DFT results

Q: What does r²SCAN give for Ca₃Mg [Cmcm]?
A: The calculated band gap is 0.00 eV.

Q: What does optPBE-vdW give for LuIrAl [P-62m]?
A: The DOS near E_F (about ±0.2 eV) is 0.632 states/eV per atom.

Task: estimate the PBEsol result for MnV [Pm-3m].
Answer: DOS near E_F (about ±0.2 eV) 0.365 states/eV per atom, mean carrier speed at the Fermi energy 5.032 10⁵ m/s, G_VRH 128.3 GPa, Young's modulus (Voigt–Reuss–Hill average) 331.5 GPa, elastic stiffness coefficient c11 531.7 GPa and elastic stiffness coefficient c12 131.9 GPa

Q: What does evGW0@r²SCAN give for Fe₃AlInSi₃ [P1̄] (-2% (001) biaxial strain) (remark: doubtful)?
A: The calculated band gap is 0.74 eV.

Q: What does HSE06 give for ordered Ga₀.₂₅Al₀.₇₅P₀.₅As₀.₅ [Amm2]?
A: The calculated band gap is 1.90 eV.

Q: What does HSE06 give for La₄PtO₈ [Cmmm] (under an applied pressure of 6 GPa)?
A: The m_e* is 0.50 mₑ.

Task: estimate the AM05 result for CaMn2O5 [Pmmn] (+1% uniaxial strain along [001]) (remark: doubtful: the gap is so narrow that the bands may be crossed or inverted).
Answer: calculated band gap 0.12 eV

Q: What does PBEsol give for ordered Co₂Si₀.₅Ge₀.₅ [Pmn2₁] (fixed Ru₄SiGe cell)?
A: The DOS near E_F (about ±0.4 eV) is 1.260 states/eV per atom, the near-E_F spin polarization is -49.01 % and the largest single-site spin moment (m_max) is 1.073 μ_B.